First-principles data

Calculations on the Ti_Ga–C_O pair in monoclinic Ga₂O₃ (charge state -1, 4-fold coordinated O site and 6-fold coordinated Ga site, C1 symmetry) with PBEsol at r2SCAN's lattice yield a smallest bond length r(C–Ga) at the defect centre of 1.873 Å.